First-principles data

We ran r²SCAN+rVV10 on amorphous tantalum lanthanum oxide (Ta0.78La0.22O2.28) (remark: a learned potential made the glass) and found that its density is 7.350 g/cm³, its Young's modulus is 84.9 GPa, its mean coordination of the cations is 6.09, its mean bond length is 2.114 Å and its formation energy is -3.20 eV/atom. When amorphous Co61Fe20Nb13B6 is calculated with r2SCAN (remark: a learned potential made the glass), the density is 8.486 g/cm³, the mean coordination is 12.4, the mean bond length is 2.559 Å and the formation energy is 0.0502 eV/atom. We ran r²SCAN with HSE06's shift on amorphous silicon phosphorus magnesium oxide (P/(Si+P+Mg) = 0.26, Mg/(Si+P+Mg) = 0.22) (remark: a learned potential made the glass) and found that its computed Tauc gap is 7.13 eV and its refractive index at 633 nm is 1.515. When amorphous titanium niobium oxide (Ti0.85Nb0.15O2.075) is calculated with r2SCAN (remark: a learned potential made the glass), the static dielectric constant is 31.1. We ran r²SCAN+rVV10 on amorphous boron silicon yttrium oxide (Si/(B+Si+Y) = 0.24, Y/(B+Si+Y) = 0.18) (remark: a learned potential made the glass) and found that its density is 2.855 g/cm³, its Young's modulus is 69.5 GPa, its mean coordination of the cations is 4.02, its mean bond length is 1.735 Å and its formation energy is -2.89 eV/atom. When a-Si-Ti-O (cation ratio Si:Ti = 84:16) is calculated with r²SCAN with HSE06's shift (remark: a learned potential made the glass), the computed Tauc gap is 5.44 eV and the refractive index at 633 nm is 1.555. When amorphous Si67La28Al5 oxynitride with 19% N is calculated with r²SCAN+rVV10 (remark: a learned potential made the glass), the density is 3.780 g/cm³, the Young's modulus is 80.8 GPa, the mean coordination of the cations is 4.75, the mean bond length is 2.004 Å and the formation energy is -2.82 eV/atom. When a-Se-As-Ga (40 at.% As and 8 at.% Ga, balance Se) is calculated with r²SCAN with HSE06's shift (remark: a learned potential made the glass; this method failed a lab check: Tauc gap, between like materials), the computed Tauc gap is 1.38 eV. We ran r2SCAN on a-Se-Ga-Ge (25 at.% Ga and 14 at.% Ge, balance Se) (remark: a learned potential made the glass) and found that its static dielectric constant is 12.2. When amorphous Co60Hf19Nb16Si5 is calculated with r2SCAN (remark: a learned potential made the glass), the density is 10.29 g/cm³, the mean coordination is 12.2, the mean bond length is 2.698 Å and the formation energy is -0.0915 eV/atom. When amorphous Hf50Al25La20Ta5 oxide is calculated with r²SCAN+rVV10 (remark: a learned potential made the glass), the density is 7.501 g/cm³, the Young's modulus is 131 GPa, the mean coordination of the cations is 6.11, the mean bond length is 2.141 Å and the formation energy is -3.60 eV/atom. When amorphous indium hafnium oxide (In0.82Hf0.18O1.59) is calculated with r²SCAN with HSE06's shift (remark: a learned potential made the glass), the refractive index at 633 nm is 2.090. When a-Te-Sb-As (8 at.% Sb and 6 at.% As, balance Te) is calculated with r²SCAN+rVV10 (remark: a learned potential made the glass), the density is 5.739 g/cm³, the Young's modulus is 19.3 GPa, the mean coordination is 2.37, the mean bond length is 2.828 Å and the formation energy is 0.0975 eV/atom. When a-Se-Te-Si-As (20 at.% Te, 17 at.% Si and 6 at.% As, balance Se) is calculated with r²SCAN with HSE06's shift (remark: a learned potential made the glass; this method failed a lab check: Tauc gap, between like materials), the computed Tauc gap is 1.37 eV. We ran r²SCAN with HSE06's shift on a-Se-S-Ge (32 at.% S and 19 at.% Ge, balance Se) (remark: a learned potential made the glass) and found that its refractive index at 1550 nm is 2.293. When a-Si0.384B0.479N0.137:H (27 at.% H, 2.365 g/cm3) is calculated with r2SCAN (remark: a learned potential made the glass), the static dielectric constant is 12.9. When amorphous hafnium titanium oxide (Hf0.69Ti0.31O2) is calculated with r2SCAN (remark: a learned potential made the glass), the static dielectric constant is 20.8. When amorphous aluminum titanium hafnium oxide (Ti/(Al+Ti+Hf) = 0.23, Hf/(Al+Ti+Hf) = 0.16) is calculated with r2SCAN (remark: a learned potential made the glass), the static dielectric constant is 14.3. When amorphous aluminum calcium silicon oxide (Al0.78Ca0.12Si0.1O1.49) is calculated with r²SCAN+rVV10 (remark: a learned potential made the glass), the density is 3.047 g/cm³, the Young's modulus is 129 GPa, the mean coordination of the cations is 4.66, the mean bond length is 1.885 Å and the formation energy is -3.22 eV/atom. When amorphous Ga58Sn34Zn8 oxide is calculated with r2SCAN (remark: a learned potential made the glass), the static dielectric constant is 12.6. We ran r2SCAN on a-SiTaYON (21.1 at.% Si, 10.2 at.% Ta, 5.1 at.% Y, 40.8 at.% O and 22.9 at.% N) (remark: a learned potential made the glass) and found that its formation energy is -2.272 eV/atom. When amorphous Sn54Hf26Ga20 oxide is calculated with r²SCAN with HSE06's shift (remark: a learned potential made the glass), the refractive index at 633 nm is 2.031. We ran r²SCAN+rVV10 on amorphous lanthanum hafnium scandium oxide (Hf/(La+Hf+Sc) = 0.23, Sc/(La+Hf+Sc) = 0.08) (remark: a learned potential made the glass) and found that its density is 6.770 g/cm³, its Young's modulus is 92.5 GPa, its mean coordination of the cations is 6.45, its mean bond length is 2.365 Å and its formation energy is -3.73 eV/atom. We ran r2SCAN on amorphous Zr-Ti-Si alloy (33 at.% Ti and 11 at.% Si, balance Zr) (remark: a learned potential made the glass) and found that its density is 5.752 g/cm³, its mean coordination is 12.0, its mean bond length is 3.053 Å and its formation energy is -0.0928 eV/atom. We ran r2SCAN on amorphous Si45Al28Sr27 oxide (remark: a learned potential made the glass) and found that its computed gap with tail states is 4.46 eV. When amorphous hafnium lead oxide (Hf0.93Pb0.07O1.93) is calculated with r2SCAN (remark: a learned potential made the glass), the static dielectric constant is 19.5. When a-S-Se-As-In (24 at.% Se, 22 at.% As and 17 at.% In, balance S) is calculated with r2SCAN (remark: a learned potential made the glass), the static dielectric constant is 14.3. We ran r2SCAN on amorphous Si57La37Zn6 oxide (remark: a learned potential made the glass) and found that its static dielectric constant is 11.1. When amorphous Fe-B-Ta alloy (13 at.% B and 9 at.% Ta, balance Fe) is calculated with r2SCAN (remark: a learned potential made the glass), the density is 8.743 g/cm³, the mean coordination is 12.3, the mean bond length is 2.546 Å and the formation energy is 0.0819 eV/atom. We ran r²SCAN with HSE06's shift on amorphous Al42Hf30Lu28 oxide (remark: a learned potential made the glass) and found that its computed Tauc gap is 5.69 eV and its refractive index at 633 nm is 1.894. We ran r²SCAN with HSE06's shift on amorphous aluminum hafnium oxide (Hf/(Al+Hf) = 0.39) (remark: a learned potential made the glass) and found that its computed Tauc gap is 5.79 eV and its refractive index at 633 nm is 1.871. We ran r²SCAN+rVV10 on a-S-Ge (23 at.% Ge, balance S) (remark: a learned potential made the glass) and found that its density is 2.475 g/cm³, its Young's modulus is 12.3 GPa, its mean coordination is 2.46, its mean bond length is 2.191 Å and its formation energy is -0.176 eV/atom.